(110) cubic ScMnRh2 surface (space group Fm-3m, No. 225), slab thickness = 8.7 Å | DFT-r2SCAN | total magnetic moment per atom: 1.20 μB per atom
orthorhombic Rh2MoWO10 (space group Pmm2, No. 25) | DFT (LDA) (remark: doubtful) | total magnetic moment per atom: 0.00 μB per atom